First-principles data

Compound & Space group & System & Functional & Result \\
\hline
NaTaF6 (sodium tantalum fluoride) & No. 225 & (111) biaxial strain, ε = +3% & DD-r2SCANH & computed direct band gap 13.09 eV \\
intermetallic Hf2Co2Ag & No. 127 & - & r2SCAN & elastic stiffness constant C33 233.7 GPa; elastic stiffness constant C44 72.12 GPa; Poisson's ratio (Voigt–Reuss–Hill average) 0.321; speed of sound (longitudinal, polycrystalline) 4.435 km/s; S-wave velocity of the polycrystalline material 2.279 km/s; θ_D from elastic constants 302.8 K \\
Ga6AlP6As & R3m & at 2 GPa & HSE06 & computed direct band gap 2.311 eV \\
Sn2Cd2SeTe3 & No. 166 & - & PET-OMAD-S (machine-learned potential) & modulus of rigidity (Hill average) 18.98 GPa; isotropic Young's modulus in the Voigt–Reuss–Hill (VRH) scheme 50.61 GPa; elastic stiffness constant C11 73.71 GPa; elastic stiffness constant C12 33.94 GPa; elastic stiffness constant C13 42.64 GPa; elastic stiffness constant C33 68.52 GPa \\